{"compound": "Ca2O2Cl3", "space_group": "C2/m", "system": "-3% uniaxial strain along [100]", "method": "HSE06", "D(E) averaged from about 0.2 eV below to about 0.2 eV above EF [states/eV per atom]": 0.309}
{"compound": "N4NbVZr2", "space_group": "#25", "method": "LDA", "D(E) averaged from about 0.2 eV below to about 0.2 eV above EF [states/eV per atom]": 0.567}
{"compound": "LaPtP", "space_group": "P-6m2", "method": "rev-vdW-DF2", "D(E) averaged from about 0.2 eV below to about 0.2 eV above EF [states/eV per atom]": 0.394, "average band velocity magnitude at EF [10⁵ m/s]": 3.293}
{"compound": "BiCa2Sb2", "space_group": "#71", "method": "LDA", "D(E) averaged from about 0.2 eV below to about 0.2 eV above EF [states/eV per atom]": 0.408}
{"compound": "Co3Mn4Ni", "space_group": "#229", "method": "WC", "D(E) averaged from about 0.2 eV below to about 0.2 eV above EF [states/eV per atom]": 0.736, "spin polarisation of the electronic states near the Fermi level [%]": 71.93, "maximum site-projected spin moment [μB]": 3.124}
{"compound": "SnTe", "space_group": "#63", "method": "LDA", "D(E) averaged from about 0.2 eV below to about 0.2 eV above EF [states/eV per atom]": 0.197, "average band velocity magnitude at EF [10⁵ m/s]": 5.920}
{"compound": "PbSiSnSr2", "space_group": "#6", "system": "+1.2% (010) biaxial strain", "method": "r2SCAN", "D(E) averaged from about 0.2 eV below to about 0.2 eV above EF [states/eV per atom]": 0.377, "strain energy per atom [meV atom⁻¹]": 2.580, "mean biaxial stress (tension positive) [GPa]": 1.027}
{"compound": "NScSnZr", "space_group": "#186", "system": "using the ScTiSnN cell parameters", "method": "r2SCAN", "D(E) averaged from about 0.2 eV below to about 0.2 eV above EF [states/eV per atom]": 0.342}